La2RhSi3 [#191], neutral V_{Rh}, 24-atom cell, from the pure elements | DFT (PBEsol) | E_f 2.18 eV
Cd3PI3 [Pm] | HSE06 hybrid DFT | a 7.430 Å | unit cell dimension b 4.479 Å | cell parameter along the c axis 7.851 Å